First-principles data

According to r²SCAN+rVV10//rev-vdW-DF2, the splitting of SiI3CH2CHCH2* into CH2CHCH2* and SiI3* on the NiSi2(111) surface with silicon as the outermost layer (remark: not checked against measurements) has a reaction energy at infinite separation of the adsorbed species of -0.73 eV.
At the r²SCAN+rVV10//rev-vdW-DF2 level, CH3N* → CH3* + N* on TiN(100) (N/Ti-terminated) (remark: not checked against measurements) shows a reaction energy at infinite separation of the adsorbed species of 1.12 eV.
At the HSE06-D3(BJ)//r²SCAN+rVV10 level, the reaction O-H* + Ru(tmm)(CO)3 → O-Ru(CO)3(tmm·H)* (Ru(tmm)(CO)3 = tricarbonyl(trimethylenemethane)ruthenium) at a full inhibitor layer of acetic acid (bound by AcOH + OH* → C2H3O2* + H2O; 3.4 per nm²) on amorphous WO3 with 4.1 OH per nm² (a model of tungsten's native oxide) (1.46 nm² cell) (remark: not checked against measurements; one patch of a glass that a learned potential made) shows an energy change of reaction from isolated reactants to adsorbed products of 0.47 eV.
According to r²SCAN+rVV10//rev-vdW-DF2, the reaction Ru(cyclo[C(CH2)CHCHCHCH])(MeCp)* → Ru(MeCp)* + cyclo[C(CH2)CHCHCHCH]* on Ru(0001) (remark: this method puts whole depositions too far uphill) has a reaction energy at infinite separation of the adsorbed species of -0.92 eV.
At the RPBE//rev-vdW-DF2 level, the dissociation of adsorbed AlH(N(CH3)3) into adsorbed AlH and adsorbed N(CH3)3 on Ni(111) (remark: this method puts whole depositions too far uphill) shows a reaction energy at infinite separation of the adsorbed species of 0.48 eV.
At the r²SCAN+rVV10//rev-vdW-DF2 level, bond cleavage in MoO2(NH)* yielding MoO2N* and H* on the Mo/N-terminated (001) facet of β-phase Mo2N (remark: this method puts whole depositions too far uphill) shows a reaction energy at infinite separation of the adsorbed species of 0.02 eV.
At the RPBE//rev-vdW-DF2 level, the reaction Al(C2H5)Cl2* → AlCl2* + C2H5* on Al-terminated RuAl(100) (remark: this method puts whole depositions too far uphill) shows a reaction energy at infinite separation of the adsorbed species of 0.55 eV.
According to r²SCAN+rVV10//rev-vdW-DF2, the reaction Al(N(CH3)2)3* + TaF5* → Al(N(CH3)2)3F* + TaF4* on Al-terminated Al3Ta(110) (remark: this method puts whole depositions too far uphill) has a reaction energy at infinite separation of the adsorbed species of 0.11 eV.
At the r²SCAN+rVV10 level, the reaction B-O + H2O → B-OH + H-O of one molecule with one B-O bond in borosilicate glass with four B to 15 Si (modelled as Si30B8O72) (at one 1.36 Å bond picked as typical, with the attacked B bonded to 3 O, and the leaving O to 1 B and 1 Si at an angle of 150° to the bond) (remark: this method missed its lab check on reaction energies; the glass is a bond-switching model) shows a ΔrE relative to the infinitely separated molecule and glass, negative if exoergic of -0.33 eV.
According to rev-vdW-DF2, the dissociation of adsorbed CH3N into adsorbed CH2N and adsorbed H on the Si-terminated (021) surface of C49-TiSi2 (indexed with a < c < b) (remark: not checked against measurements) has a reaction energy at infinite separation of the adsorbed species of 0.24 eV.
According to r²SCAN+rVV10//rev-vdW-DF2, the dissociation of CH2CCH* into CH2CC* and H* on N-terminated ε-TaN(10-11) (remark: not checked against measurements) has a reaction energy at infinite separation of the adsorbed species of 0.10 eV.
According to r²SCAN+rVV10//rev-vdW-DF2, MoOBr3* → MoOBr2* + Br* on the Si-terminated tetragonal MoSi2(112) surface (remark: this method puts whole depositions too far uphill) has a reaction energy at infinite separation of the adsorbed species of -0.62 eV.
According to optB88-vdW//rev-vdW-DF2, the reaction SiH4* → SiH3* + H* on Ni-terminated δ-Ni2Si(100) (axes b < a < c) precovered with 1.9 (EtCp) per nm² (slab cell with a surface area of 1.57 nm²) (remark: not checked against measurements; it may split as it lands) has a reaction energy at infinite separation of the adsorbed species of 0.12 eV.
At the RPBE//rev-vdW-DF2 level, H atom transfer from adsorbed CH3CCH to the Si-terminated Mo5Si3(110) surface, leaving CH3CC* (remark: not checked against measurements) shows a reaction energy at infinite separation of the adsorbed species of 0.40 eV.
According to rev-vdW-DF2//r²SCAN+rVV10, the reaction O-H* + Ta(NMe2)5 → O-Ta(NMe2)4* + HNMe2 (Ta(NMe2)5 = pentakis(dimethylamido)tantalum) at a full inhibitor layer of bis(dimethylamino)dimethylsilane (bound by SiMe2(NMe2)2 + H* → SiC4H12N* + C2H7N; 0.7 per nm²) on methylated amorphous SiO2 with 2.8 Si-CH3/nm² and 1.4 OH/nm² (model of SiOCH) (in-plane cell area 1.45 nm²) (remark: not checked against measurements; one patch of a glass that a learned potential made; the slab may have a lower form) has an energy change of reaction from isolated reactants to adsorbed products of -0.78 eV and a reaction energy including product desorption, relative to the separated reactants of -0.50 eV.
At the ωB97M-V//r²SCAN+rVV10 level, the reaction O-H* + Hf(MeCp)2Me2 → O-Hf(MeCp)2Me* + CH4 (Hf(MeCp)2Me2 = dimethylbis(methylcyclopentadienyl)hafnium) on amorphous HfO2 surface bearing 6.7 OH groups per nm² (in-plane cell area 1.19 nm²) (remark: not checked against measurements; one patch of a glass that a learned potential made) shows an energy change of reaction from isolated reactants to adsorbed products of -2.70 eV, a reaction energy including product desorption, relative to the separated reactants of -2.40 eV, a reaction energy from the separated reactants to the separated products, with the surface annealed of -2.57 eV and a desorption energy E_des of the gas-phase product of 0.30 eV.
At the RPBE//r²SCAN+rVV10 level, the etch step (*Si)2SiCl2 → the surface without it + SiCl2(g) (SiCl2 leaving; once the site has reacted with 1 Cl2) on Si0.5Ge0.5(100)-(2×1), with one Cl on each dimer atom (at the Si that starts bonded to Cl at 2.04, Cl at 2.06, Si at 2.33 and Si at 2.33 Å, whose 2.33 Å bond breaks, 1.22 nm² cell) (remark: r2SCAN+rVV10 missed its lab check on desorption; includes the strain of a crowded layer; one random arrangement of the alloy) shows an energy of reaction to form the isolated products of 0.16 eV.
At the RPBE//rev-vdW-DF2 level, the reaction (CH3)2NNH2* → CH3N(CH2)NH2* + H* on Mo(110) (remark: not checked against measurements) shows a reaction energy at infinite separation of the adsorbed species of -0.56 eV.
At the RPBE//rev-vdW-DF2 level, the reaction SiCl2CH3* → SiClCH3* + Cl* on Si-terminated tetragonal WSi2(112) (remark: not checked against measurements) shows a reaction energy at infinite separation of the adsorbed species of -0.17 eV.
According to r²SCAN+rVV10//rev-vdW-DF2, the reaction NH2NH* → NHNH* + H* on Ir(111) precovered with 13.6 F per nm² (1.03 nm² cell) (remark: not checked against measurements) has a reaction energy at infinite separation of the adsorbed species of 0.30 eV.
At the rev-vdW-DF2//r²SCAN+rVV10 level, the reaction Si(nPr)(OMe)3 → Si(nPr)(OMe)2* + OMe* (Si(nPr)(OMe)3 = trimethoxy(propyl)silane) on clean (110) surface of tungsten (in-plane cell area 1.13 nm²) (remark: not checked against measurements) shows an energy of the adsorbed products relative to the separated reactants, with surface annealing of -2.73 eV.
According to optB88-vdW//rev-vdW-DF2, the reaction SiHCl2* → SiCl2* + H* on Si-terminated ZrSi2(021) (axes c < a < b) (remark: not checked against measurements) has a reaction energy at infinite separation of the adsorbed species of -0.30 eV.
According to optB88-vdW//rev-vdW-DF2, the reaction HI* → H* + I* on Al/Ni-terminated NiAl(110) precovered with 10.7 O per nm² (slab cell with a surface area of 0.94 nm²) (remark: not checked against measurements; the surface itself rearranges; an adsorbed state may be short-lived) has a reaction energy at infinite separation of the adsorbed species of -1.25 eV.
At the RPBE//rev-vdW-DF2 level, the reaction HCOOH* + F* → HCOO* + HF* on the Rh(111) surface (remark: not checked against measurements) shows a reaction energy at infinite separation of the adsorbed species of -0.55 eV.